Within r2SCAN+U+rVV10, Cs$_{2}$MnPdBr$_{6}$ (space group Fm$\bar{3}$m) is found to have a volume of 30.0 Å^3/atom.

Within r2SCAN shifted to the HSE06 gap, BaCuSeF (space group P4/nmm) is found to have a refractive index extrapolated to infinite wavelength of 2.30, a high-frequency dielectric constant of 5.30, a n(589 nm) of 2.45, a long-wavelength refractive-index anisotropy of 0.147, a double refraction for 589 nm light of 0.214 and a threshold energy for direct absorption of 1 per micrometer of 2.82 eV.

Within r2SCAN+rVV10, CuC$_{5}$N$_{2}$H$_{5}$I (space group P$\bar{1}$) is found to have a hole effective mass at 7° from the normal to the ac plane of 2.2 m_e and a hole band mass in a direction inclined at 7° to [100] of 3.6 m_e.

Within r2SCAN, MgAg$_{5}$Al$_{2}$ (space group I4/mmm) is found to have an occupation n_4d per Ag atom of 9.8, an occupied Ag 4d band centre relative to E$_{F}$ of -5.53 eV, an occupation n_3p per Al atom of 2.8 and an occupied Al 3p band centre relative to E$_{F}$ of -3.56 eV.

Within r2SCAN, CrFe3P4 (space group Pm) is found to have a Cr-3d N(E$_{F}$) per eV per Cr atom of 0.76, a Fe-3d N(E$_{F}$) per eV per Fe atom of 0.61 and a P-3p N(E$_{F}$) per eV per P atom of 0.078.

Bi$_{6}$ZrO$_{8}$(PO$_{4}$)$_{2}$ (space group C2) was studied in HSE06, where its computed E$_{g}$^dir equals 4.08 eV, its bandgap calculated with spin–orbit coupling (SOC) equals 3.76 eV and its computed smallest same-k valence-to-conduction gap with SOC equals 3.77 eV.

Ba$_{3}$Pd$_{4}$Al$_{2}$ (space group C2/m) was studied in r2SCAN, where its elastic tensor component C$_{44}$ equals 19.9 GPa, its elastic tensor component C$_{55}$ equals 12.3 GPa, its elastic tensor component C$_{66}$ equals 15.1 GPa, its elastic tensor component C$_{15}$ equals -5.3 GPa, its elastic tensor component C$_{25}$ equals -2.3 GPa and its elastic tensor component C$_{35}$ equals -5.4 GPa.

Experiment gives CsPbPSe4 (orthorhombic, Pnma) a density of 5.226 g/cm³ (calculated from the cell, X-ray). CsPbPSe$_{4}$ (space group P2$_{1}$/m) was studied in r2SCAN+rVV10, where its energy above hull (E$_{hull}$) equals 0.0 meV atom⁻¹, its cohesive energy (E$_{coh}$) equals 3.31 eV atom⁻¹, its calculated density equals 5.24 g/cc and its heat of formation with spin-orbit effects included equals -0.667 eV atom⁻¹.

Within r2SCAN, CaLa$_{3}$Ir (space group C2) is found to have a Ca-3d N(E$_{F}$) per eV per Ca atom of 0.43, a La-5d N(E$_{F}$) per eV per La atom of 1.07, a La-4f N(E$_{F}$) per eV per La atom of 0.090 and an Ir-5d N(E$_{F}$) per eV per Ir atom of 0.16.

ZrNbAu (space group P4/nmm) was studied in r2SCAN, where its Nb–Nb nearest-neighbor distance equals 2.85 Å and its distance between the nearest zirconium and gold atoms equals 2.87 Å.

Ba$_{2}$AuSn$_{2}$ (space group C2/m) was studied in r2SCAN, where its Ba-5d N(E$_{F}$) per eV per Ba atom equals 0.55, its Au-5d N(E$_{F}$) per eV per Au atom equals 0.12, its Sn-5s N(E$_{F}$) per eV per Sn atom equals 0.012 and its Sn-5p N(E$_{F}$) per eV per Sn atom equals 0.89.

Sr$_{2}$MgPd$_{4}$Ge$_{3}$ (space group P$\bar{4}$m2) was studied in r2SCAN, where its magnitude of the Mg quadrupole coupling constant equals 3.45 MHz and its position of the highest-frequency peak in the magnesium NQR spectrum equals 1.04 MHz.

AlP3O9 (space group P-3c1) was studied in r2SCAN, where its m$_{h}$ (∥ ab) equals 31 m_e and its m*$_{h}$,∥c equals 1.9 m_e.

K3Cr2UTe6 (space group C2/m) was studied in r2SCAN+rVV10, where its energy above hull (E$_{hull}$) equals 29 meV atom⁻¹, its cohesive energy (E$_{coh}$) equals 3.53 eV atom⁻¹, its calculated density equals 5.37 g/cc and its heat of formation with spin-orbit effects included equals -0.918 eV atom⁻¹.

Within r2SCAN+rVV10, C$_{20}$H$_{34}$N$_{2}$NiO$_{10}$ (space group P$\bar{1}$) is found to have a formation energy of -0.41 eV atom⁻¹.

Sn$_{6}$Se$_{5}$S (space group C2/m) was studied in r2SCAN+rVV10, where its volume equals 26.4 Å^3/atom.

Within r2SCAN, TlHP$_{2}$O$_{6}$ (space group P$\bar{1}$) is found to have a volume of 15.1 Å^3/atom.

Within r2SCAN, Zn2SnGeN4 (space group Pmn21) is found to have a formation energy of -0.20 eV atom⁻¹.

Within r2SCAN, Sc4COS2 (space group P2/m) is found to have a volume of 14.7 Å^3/atom.

SrBi$_{2}$ZrO$_{6}$ (space group R3) was studied in HSE06, where its computed E$_{g}$^dir equals 4.29 eV, its bandgap calculated with spin–orbit coupling (SOC) equals 3.53 eV and its computed smallest same-k valence-to-conduction gap with SOC equals 3.55 eV.

Within r2SCAN+rVV10, C18H18N4O10S2 (space group P-1) is found to have an occupation n_2p per N atom of 2.9, a normalized first moment of the occupied N 2p projected density of states about the VBM of -7.28 eV, an occupation n_3p per S atom of 1.4 and a normalized first moment of the occupied S 3p projected density of states about the VBM of -6.01 eV.

Within r2SCAN, Pt3AgB (space group Imm2) is found to have an occupation n_5d per Pt atom of 8.9, an occupied Pt 5d band centre relative to E$_{F}$ of -3.51 eV, an occupation n_4d per Ag atom of 9.9, an occupied Ag 4d band centre relative to E$_{F}$ of -4.07 eV, an occupation n_2p per B atom of 2.5 and an occupied B 2p band centre relative to E$_{F}$ of -5.48 eV.

Sn$_{2}$Se$_{3}$S (space group P$\bar{1}$) was studied in r2SCAN+rVV10, where its elastic tensor component C$_{11}$ equals 26.7 GPa, its elastic tensor component C$_{12}$ equals 14.6 GPa, its elastic tensor component C$_{13}$ equals 18.1 GPa, its elastic tensor component C$_{22}$ equals 115 GPa, its elastic tensor component C$_{23}$ equals 24.9 GPa and its elastic tensor component C$_{33}$ equals 100 GPa.

strontium closo-dodecaborate (SrB$_{12}$H$_{12}$) (space group P31c) was studied in r2SCAN, where its Pugh's ratio B/G equals 1.78, its speed of longitudinal sound waves equals 4.94 km s⁻¹, its transverse sound velocity equals 2.80 km s⁻¹, its average acoustic velocity equals 3.12 km s⁻¹, its Debye temperature (Θ$_{D}$) equals 434 K and its minimum lattice contribution to the thermal conductivity equals 1.3 W/mK.